Calculations on a Ga vacancy near the interface of pseudomorphic Al0.5Ga0.5N on GaN(0001) (3.6 Å into the GaN from interface 1, the Ga face, (0001), of GaN against Al0.5Ga0.5N, at a site bonded to 4 N) with HSE06 (remark: one site in one model; this method missed its lab check) yield a vertical trap level above E_V of GaN, charge state 0 → -1 of 1.84 eV, a lattice relaxation energy following the vertical 0 → -1 transition of 0.45 eV, a vertical trap level above E_V of GaN, charge state -1 → 0 of 0.90 eV, a lattice relaxation energy following the vertical -1 → 0 transition of 0.49 eV and a configuration coordinate displacement ΔQ for the 0/-1 transition of 1.7 amu^½ Å.
Calculations on N-on-O substitution close to the Al2O3/GaN(0001) heterointerface (depth 1.1 Å in the amorphous Al2O3 from interface 1 (Ga-polar (0001) GaN/a-Al2O3), site with 2 Al and 1 Ga neighbours) with HSE06 (remark: one site in one model; one charge is only metastable; the glass itself may hold the carrier; includes a wider rearrangement of the stack; not converged with the cell's size; this method missed its lab check; includes rebonding) yield a vertical trap level above E_V of GaN, charge state +4 → +3 of 1.48 eV, a lattice relaxation energy following the vertical +4 → +3 transition of 1.61 eV and a configuration coordinate displacement ΔQ for the +4/+3 transition of 6.6 amu^½ Å.